DFT results

## Pt2 Se6 Sn1 [C2/m], two-dimensional structure, 2 monolayers
r2SCAN+rVV10 results
electron affinity: 4.80 eV

## ordered Hf0.5Zr0.5O2 (100) surface [Pmmn], 3.5 Å thick
LDA results
electron affinity: 2.77 eV

## Hg2Zn2Se2TeS [R3m], (11-20) surface, 4.3 Å film
PBE results
electron affinity: 3.94 eV

## barium sulphide (BaS) [P63/mmc], (11-20) slab, 6.6 Å thick
r²SCAN results
electron affinity: 2.06 eV
observed: BaS (cubic, Fm-3m): electron affinity 0.84 eV (800 K)